Simulation summary

hafnia in Pca2$_1$, orthorhombic, Al$_\text{Hf}$-Ti$_\text{Hf}$ complex, charge 0, spin 1/2, about C1 symmetry, nucleus: Hf with 7 O at 2.06 to 2.32 Å, 3.54 Å from the atom with the most spin | HSE06 hybrid DFT (remark: a lower, rearranged state exists; the electron may be partly the host's own) | integrated spin magnetization in the atom's Voronoi volume -0.001 electrons | atomic d spin population ρ$_d$ (PAW sphere) -0.001 electrons
Ga$_2$O$_3$ (amorphous), reaction Ga-O + H2 → Ga-H + H-O of one molecule with one Ga-O bond, at one 1.87 Å bond picked as typical, with the attacked Ga bonded to 4 O, and the leaving O to 3 Ga at angles of 111° and 121° to the bond | r2SCAN+rVV10 (remark: a learned potential made the glass; other bonds change too; reducing the cations instead may be far more favourable) | ΔZPE of reaction (vs. free molecule + bare glass) 0.24 eV